Calculated properties

Formula & Case & Functional & Remark & Result \\
\hline
amorphous SiO$_{2}$ with an areal fluorine density of 4.1 atoms/nm² & etch step (*O)3SiF + HF(g) + H2O(g) → (*O)2SiF2 + *OH + H2O(g) (HF breaking the Si-O back bond, with H2O as the proton's relay), attack on the 1.64 Å bond of the Si with pre-reaction bonds to F (1.56 Å) and O (1.61, 1.62, 1.64 Å), in a cell of 1.45 nm² & HSE06-D3(BJ)//r2SCAN+rVV10 & not checked against measurements; one patch of a glass that a learned potential made; one site of one small amorphous model; the surface is metastable, as it has a lower form & total adsorption energy of the two co-adsorbed reactants (negative for exothermic adsorption) -0.95 eV; overall reaction energy (isolated reactants to isolated products) -1.19 eV; reaction energy from separated reactants to separated products at the most favorable site found -1.33 eV; adsorbed product complex energy with respect to the isolated reactants -1.77 eV; energy required to desorb the volatile reaction product 0.59 eV \\
β-Si$_{3}$N$_{4}$(0001) with 6.0 × 10¹⁴ Si-H and 6.0 × 10¹⁴ NH cm⁻² & etch step (*N)2(*NH)SiH + HF(g) + HF(g) → (*N)2(*NH)SiF + HF(g) + H2(g) (HF replacing H, with a second HF as the proton's relay), 1.50 nm² slab model & HSE06-D3(BJ)//r2SCAN+rVV10 & not checked against measurements & total adsorption energy of the two co-adsorbed reactants (negative for exothermic adsorption) -0.95 eV; overall reaction energy (isolated reactants to isolated products) -1.42 eV; adsorbed product complex energy with respect to the isolated reactants -1.86 eV; E(both gaseous products desorbed) − E(both adsorbed) 0.44 eV \\